First-principles data

Task: estimate the GGA-PBEsol result for CuGeF₄ (No. 15) (on the lattice of MnGeF4).
Answer: mean distance to the nearest neighbour 1.935 Å and mean distance from the Cu site to its 6 nearest neighbours 2.092 Å